First-principles data

Task: estimate the GFN1-xTB (tight binding) result for BeCu2Br4 [I-42m, no. 121].
Answer: harmonic mean of the directional hole effective masses 2.762 m_0, arithmetic mean of the Voigt and Reuss shear moduli 10.23 GPa, Young's modulus (Voigt–Reuss–Hill average) 27.08 GPa, second-order elastic constant C11 31.82 GPa and second-order elastic constant C12 18.24 GPa